HSE06 predicts that the lanthanum palladium scandium telluride LaPdScTe₃ (space group P2₁/m) has a computed bandgap of 0.00 eV.
r2SCAN+U predicts that FeCr₂Ti₃(PO₄)₆ (space group P1) has a hull distance of 48 meV/atom and a density of 3.26 g cm⁻³.